First-principles data

hybrid DFT (HSE06) run on NbCo4Ga [No. 216] finished: volume = 12 Å³ per atom
DFT (LDA) run on IrCu3 [No. 194] finished: volume = 12 Å³ per atom
DFT (LDA) run on AlSiS [No. 166] finished: volume = 21 Å³ per atom
r2SCAN+rVV10 run on Ba3Sc4O9 [No. 148] finished: volume = 14 Å³ per atom
PBEsol+D3 run on AlBiO4 [No. 65] finished: volume = 11 Å³ per atom
DFT-PBEsol run on PbSi4C5 [No. 44] finished: volume = 12 Å³ per atom
optPBE-vdW run on ZrV5Ga2N2 [No. 38] finished: volume = 13 Å³ per atom
AM05 run on La3YO [Pm-3m], at 1 GPa finished: volume = 26 Å³ per atom